N substituting for O, with H added, near the a-HfO2/a-InGaZn4O7 interface, 2.7 Å into the a-InGaZn4O7 from interface 1 by r²SCAN (remark: one site in one model; includes a wider rearrangement of the stack; the passivant doesn't stay bonded at the defect; binding against interstitial H probably comes from the glass's unlike sites, not an attraction; not checked against measurements) → binding energy (positive if bound) relative to interstitial H 5.8 Å into the amorphous InGaZn4O7 (Fermi level at mid-gap of amorphous InGaZn4O7) 0.57 eV